Computed values

Compound & Symmetry & Case & Theory & Remark & γ_surf [J/m^2] \\
\hline
Fe-Ga-Al compound Fe5GaAl4 & P4/mmm, tetragonal & (110) surface plane, 6.0 Å film & DFT-r2SCAN & doubtful: the reference from which the result counts may be unsound & 1.53 \\
Sc6Ge2PTe3 & C2/m, monoclinic & (010) surface plane, 17.7 Å film & DFT-r2SCAN & - & 1.26 \\
Ta4MnSi (tantalum manganese silicide) & P4/mcc, tetragonal & (101) surface plane, 7.8 Å film & DFT (LDA) & doubtful: it includes the strain energy of another functional's geometry & 3.09 \\
SrHOBr & C2/m, monoclinic & (010) surface plane, 6.4 Å film & DFT-r2SCAN & - & 0.46 \\
Ca-Ga-Al compound Ca2GaAl2 & C2/m, monoclinic & (010) surface plane, 4.5 Å film & r2SCAN+SOC & doubtful: it includes the strain energy of another functional's geometry & 0.90 \\
Cs-Sn-Bi compound CsSnBi & P63mc, hexagonal & (10-10) surface plane, 7.9 Å film & DFT-PBEsol & - & 0.41 \\
CaRuRhAs2 & I-4m2 & (100) surface, 6.1 Å film & DFT-PBEsol & - & 1.40 \\
Ba-Ni-Cu compound BaNiCu2 & R-3m, rhombohedral & (11-20) surface plane, 8.3 Å film & r2SCAN+rVV10 & - & 1.13 \\
Al5PAsSb3 & Imm2 & (010) surface, 6.3 Å film & DFT-HSE06 & - & 0.73 \\
BaRh2Ge2 (barium rhodium germanide) & I4/mmm, tetragonal & (101) surface plane, 3.9 Å film & DFT-r2SCAN & - & 1.23 \\
W-Pd-Cu compound WPd5Cu4 & P4/mmm, tetragonal & (110) surface plane, 7.9 Å film & EAM (force field) & - & 1.71 \\
Cu-Al compound Cu2Al5 & I4/mmm, tetragonal & (101) surface plane, 8.3 Å film & GAM & doubtful: it includes the strain energy of another functional's geometry & 1.95 \\
Heusler ZrCu2In & - & (110) surface plane, 9.0 Å film & SG4 & doubtful: it includes the strain energy of another functional's geometry & 1.71 \\
ZrRhPdAl & I-4m2 & (100) surface, 6.2 Å film & DFT-PBEsol & - & 1.91 \\
Cs2ZnSi (cesium zinc silicide) & Cmcm, orthorhombic & (010) surface plane, 11.6 Å film & DFT-PBEsol & - & 0.39 \\
Cu2HgGeSSe3 & Cm & (010) surface, 16.1 Å film & DFT (LDA) & doubtful: it includes the strain energy of another functional's geometry & 0.66 \\
orthorhombic LaYO3 & Pnma & (100) surface, 6.0 Å film & vdW-DF-cx & doubtful: it includes the strain energy of another functional's geometry & 1.31 \\
Mg2Nb2O7 (magnesium niobium oxide) & C2/m, monoclinic & (010) surface plane, 13.1 Å film & rev-vdW-DF2 & doubtful: it includes the strain energy of another functional's geometry & 0.81 \\
Rb2MoO2S2 & C2/c, monoclinic & (001) surface plane, 4.2 Å film & DFT-HSE06 & - & 0.12 \\
CsClF2 & Pnnm, orthorhombic & (001) surface plane, 9.7 Å film & r2SCAN+D3(BJ)-ATM & - & 0.21 \\
PtB (platinum boride) & P-3m1, trigonal & (10-10) surface plane, 13.3 Å film & SevenNet-0 (machine-learned potential) & - & 1.31 \\
AgBi2S3F & P21/m, monoclinic & (010) surface plane, 5.9 Å film & DFT-r2SCAN & - & 0.38 \\
TaSiC2 & Cm, monoclinic & (010) surface plane, 8.1 Å film & DFT-PBEsol & - & 2.14 \\
K2TlBr3 (potassium thallium bromide) & Immm, orthorhombic & (001) surface plane, 7.0 Å film & MACE-MPA-0 (machine-learned potential) & - & 0.25 \\
Zr-Nb-Au compound Zr2NbAu & P4/mmm, tetragonal & (110) surface plane, 9.7 Å film & DFT-PBEsol & - & 1.82 \\
Pt-Sn compound Pt3Sn & P63/mmc, hexagonal & (10-10) surface plane, 9.8 Å film & DFT-r2SCAN & - & 1.20 \\
Mg2B & C2/m & (100) surface, 10.8 Å film & DFT-HSE06 & doubtful: it includes the strain energy of another functional's geometry & 1.13 \\
Sr-Pd-Ga compound Sr2PdGa10 & I4/mmm, tetragonal & (101) surface plane, 8.6 Å film & r2SCAN+rVV10 & doubtful: it includes the strain energy of another functional's geometry & 1.07 \\
SnTaO3 & C2 & (100) surface, 7.7 Å film & DFT-r2SCAN & - & 0.80 \\
NiAs-type IrSn & P63/mmc & (010) surface, 10.3 Å film & DFT-PBEsol & - & 1.37 \\
Sr2YCu3O6 & P4/mmm & (101) surface, 10.7 Å film & r2SCAN+D3(BJ)-ATM & doubtful: it includes the strain energy of another functional's geometry & 1.15 \\
Hf2CSe & R3m, rhombohedral & (11-20) surface plane, 8.4 Å film & DFT-HSE06 & doubtful: it includes the strain energy of another functional's geometry & 2.19 \\